O-precovered Ru(0001) (0.25 ML, hcp sites, 2×2), F atom (bonded to Ru of the surface) of adsorbed atomic F, θ = 0.99 nm⁻² / r2SCAN+rVV10 / fluorine–ruthenium bond distance to the surface 1.92 angstrom / height above the topmost non-hydrogen atom of the adsorbate-free surface 0.7 angstrom